Calculated properties

SevenNet-l3i5 (machine-learned potential) predicts that SnSiGe2S4Se4 (space group Pm) (remark: doubtful: it includes the strain energy of another functional's geometry) has an energy of mixing from SnGeS2Se2 and SiGeS2Se2 in the P21/m structure of 12.43 meV/atom.